First-principles data

Crystal & Symmetry & Case & Method & Remark & Result \\
\hline
wurtzite GaN & P63mc & Mo migration by the interstitial mechanism, path: the lowest for long-range travel within one plane, charge +3 & DD-r2SCAN & a change of spin could lower the barrier; the supercell may bias an open shell's anisotropy; a doubtful electronic state; not checked against measurements & biaxial strain sensitivity of the activation energy for migration, (001) plane, tension positive -8 meV/%; lowest (signed) strain coefficient of the migration energy among orientations, under uniaxial tension along [100] -11 meV/%; maximum strain derivative of the migration barrier over orientations, uniaxial stress along [100] (tensile strain positive) 2 meV/% \\
α-cristobalite SiO2(101) slab bearing 4.9 single silanols (≡Si-OH) per square nanometer of surface & - & band of the Si-O stretch of OH bonded to Si (mixed with the motion of the slab's own bonds; bend of OH bonded to Si; 7 modes per cell) at the reacting site after the step Sn-O-H* + HfCl4 → Sn-O-HfCl3* + HCl (earlier: SnCl4 binds at O-H and loses Cl as HCl, then H2O replaces the grafted group's Cl with OH, releasing HCl (three times)), slab model with a cell area of 1.6 nm² & GGA-PBEsol & not checked against measurements; the product may have lower forms; rough, from few k-points & per-cell infrared absorption intensity summed over x and y in the surface plane 450 km/mol \\
vacuum-separated Hf0.5Zr0.5O2 (011) slab containing 8 cation layers and constructed from the monoclinic structure (space group P21/c) & - & cations ordered in alternating Hf and Zr planes, 1 HF per surface, in-plane cell area 38 Å² & r2SCAN+rVV10 & not checked against measurements; sensitive to the arrangement of H & effective co-ordination number of cation layer 7, counting inwards from the face whose vacuum level is higher 6.7; effective co-ordination number of cation layer 8, counting inwards from the face whose vacuum level is higher 5.8 \\
N vacancy with added O near the interface of SiO2 on Si3N4 (model 2) & - & 0.0 angstroms inside the Si3N4 (amorphous) from interface 1 & HSE & one site in one model & total spin moment in charge state +1 0.00 Bohr magnetons; shortest bond distance from the O atom, to a neighbouring Si, charge state +1 1.712 angstrom; partial charge of the oxygen atom from intrinsic atomic orbitals, charge state +1 -0.86 e \\